With r2SCAN meta-GGA, we obtain for Li2MgZnF6 (space group R3) a minimum lithium–fluorine bond distance d_min of 1.92 Å, a minimum magnesium–fluorine bond distance d_min of 1.96 Å and a minimum zinc–fluorine bond distance d_min of 1.99 Å.
Calculations on the hafnium rhodium germanide Hf4Rh7Ge6 (space group Im-3m) with r2SCAN meta-GGA yield a bare plasma frequency ω_pl of 2.14 eV, an rms electron group velocity at E_F of 3.02 ×10⁵ m/s and a bulk resistivity × electron mean free path of 34.6 ×10⁻¹⁶ Ω m².
Calculations on the rubidium gallium bromide RbGaBr3 (space group P21/c) with r²SCAN+rVV10 shifted to the HSE06 gap yield a lowest photon energy with direct absorption coefficient α_dir ≥ 1 μm⁻¹ of 4.45 eV, a computed absorption onset energy minus bandgap of 0.10 eV, a lowest photon energy with direct absorption coefficient α_dir ≥ 10 μm⁻¹ of 4.46 eV, a coefficient of direct absorption for 589 nm light of 0.00 per μm and a limiting efficiency of a 0.5-micrometre-thick solar cell based on the direct absorption spectrum of 0.0 %.
Calculations on the nickel antimonide NiSb2 (space group Pnnm) with r2SCAN meta-GGA yield a color coordinate L* of 84, an a* coordinate in CIELAB color space of 0.00, a CIELAB b* of 0.00 and a C* of 0.00.